We ran r2SCAN+rVV10 on Ge-doped monoclinic Hf₀.₅Zr₀.₅O₂ (P21/c) with 6.25% of cation sites substituted (+3% biaxial strain relative to the polar phase's (001) plane, lowest-energy orientation for this phase, one Hf₁₅Zr₁₅Ge₂O₆₄ SQS cell) and found that its effective coordination number of O is 3.2 and its mean bond length of O is 2.115 Å.
When Ga-doped, O-deficient tetragonal Hf₀.₅Zr₀.₅O₂ (P42/nmc) with Ga on 6.25% of cation sites and compensating vacancies on 1.56% of O sites (+1% biaxial strain relative to the polar phase's (001) plane, lowest-energy orientation for this phase, one Hf₁₅Zr₁₅Ga₂O₆₃ SQS cell) is calculated with r2SCAN+rVV10 (remark: the tetragonal cell is distorted, and is tetragonal only on average; the atoms moved further after the cell was relaxed, which leaves some stress), the effective coordination number of O is 3.1 and the mean bond length of O is 2.112 Å.
We ran r2SCAN+rVV10 on vacancy-compensated antipolar Pbca-ZrO₂ (6.25 cation% La, 6.25 cation% Y, 3.12% of O sites vacant) (zero pressure, one Zr₂₈La₂Y₂O₆₂ SQS) and found that its effective coordination number of O is 3.3 and its mean bond length of O is 2.155 Å.
When tetragonal (P42/nmc) Hf0.5Zr0.5O2 with Lu on 6.25% of the cation sites and compensating vacancies on 1.56% of the O sites (clamped to the polar phase's (001) plane at +2% biaxial strain, in its own lowest orientation, one quasi-random Hf15Zr15Lu2O63 cell) is calculated with r2SCAN+rVV10 (remark: the tetragonal cell is distorted, and is tetragonal only on average), the effective coordination number of O is 3.3 and the mean bond length of O is 2.129 Å.
We ran r2SCAN+rVV10 on P21/c monoclinic HfO₂ with 3.12% Gd and 3.12% Sc cation-site substitution and 1.56% compensating O-site vacancies (zero pressure, one Hf₃₀GdScO₆₃ SQS) and found that its effective coordination number of O is 3.4 and its mean bond length of O is 2.128 Å.
When antipolar orthorhombic (Pbca) ZrO2 with Ga on 3.12% of the cation sites and Nb on 3.12% of the cation sites (stress-free, one quasi-random Zr30GaNbO64 cell) is calculated with r2SCAN+rVV10, the effective coordination number of O is 3.4 and the mean bond length of O is 2.138 Å.
When Fe-doped monoclinic Hf₀.₅Zr₀.₅O₂ (P21/c) with Fe on 6.25% of cation sites and charge-compensating vacancies on 1.56% of O sites (zero pressure, one Hf₁₅Zr₁₅Fe₂O₆₃ SQS) is calculated with r2SCAN+rVV10, the effective coordination number of O is 3.4 and the mean bond length of O is 2.125 Å.
We ran r2SCAN+rVV10 on t-phase ZrO₂ (space group P42/nmc) with 12.5 cation% Al and 6.25 cation% Mo (zero pressure, one Zr₂₆Al₄Mo₂O₆₄ SQS) (remark: the tetragonal cell is distorted, and is tetragonal only on average) and found that its effective coordination number of O is 2.9 and its mean bond length of O is 2.061 Å.
When HfO₂ in the orthorhombic Pbcn structure with 12.5% Y and 12.5% Ta substitution on the cation sublattice (zero pressure, one Hf₂₄Y₄Ta₄O₆₄ SQS) is calculated with r2SCAN+rVV10, the effective coordination number of O is 2.8 and the mean bond length of O is 2.075 Å.
When Sr-doped monoclinic Hf₀.₅Zr₀.₅O₂ (P21/c) with Sr on 6.25% of cation sites and charge-compensating vacancies on 3.12% of O sites (0% biaxial strain relative to the polar phase's (111) plane, lowest-energy orientation for this phase, one Hf₁₅Zr₁₅Sr₂O₆₂ SQS cell) is calculated with r2SCAN+rVV10 (remark: the monoclinic phase is strongly distorted), the effective coordination number of O is 3.1 and the mean bond length of O is 2.126 Å.
We ran r2SCAN+rVV10 on Gd,Ta-codoped polar orthorhombic ZrO₂ (Pca2₁) with 12.5% Gd and 12.5% Ta on the cation sites (zero pressure, one Zr₂₄Gd₄Ta₄O₆₄ SQS) and found that its effective coordination number of O is 3.3 and its mean bond length of O is 2.138 Å.
We ran r2SCAN+rVV10 on tetragonal (P42/nmc) ZrO₂ co-doped with Y on 6.25% and Sc on 6.25% of the cation sites, with compensating vacancies on 3.12% of the O sites (zero pressure, one Zr₂₈Y₂Sc₂O₆₂ SQS) and found that its effective coordination number of O is 3.5 and its mean bond length of O is 2.168 Å.
We ran r2SCAN+rVV10 on polar orthorhombic (Pca21) ZrO2 with Y on 12.5% of the cation sites and Ta on 12.5% of the cation sites (stress-free, one quasi-random Zr24Y4Ta4O64 cell) and found that its effective coordination number of O is 3.3 and its mean bond length of O is 2.137 Å.
When magnesium-doped Hf₀.₅Zr₀.₅O₂, antipolar orthorhombic phase (Pbca), 3.12% of cation sites doped, 1.56% of oxygen sites vacant as compensation (-1% biaxial strain relative to the polar phase's (111) plane, lowest-energy orientation for this phase, one Zr₁₆Hf₁₅MgO₆₃ SQS cell) is calculated with r2SCAN+rVV10, the effective coordination number of O is 3.4 and the mean bond length of O is 2.131 Å.
When aluminum-doped Hf₀.₅Zr₀.₅O₂, antipolar orthorhombic phase (Pbca), 6.25% of cation sites doped, 1.56% of oxygen sites vacant as compensation (-1% biaxial strain relative to the polar phase's (001) plane, lowest-energy orientation for this phase, one Hf₁₅Zr₁₅Al₂O₆₃ SQS cell) is calculated with r2SCAN+rVV10, the effective coordination number of O is 3.3 and the mean bond length of O is 2.112 Å.
We ran r2SCAN+rVV10 on La-doped, O-deficient tetragonal Hf₀.₅Zr₀.₅O₂ (P42/nmc) with La on 6.25% of cation sites and compensating vacancies on 1.56% of O sites (-2% biaxial strain relative to the polar phase's (111) plane, lowest-energy orientation for this phase, one Hf₁₅Zr₁₅La₂O₆₃ SQS cell) (remark: the tetragonal cell is distorted, and is tetragonal only on average) and found that its effective coordination number of O is 3.3 and its mean bond length of O is 2.140 Å.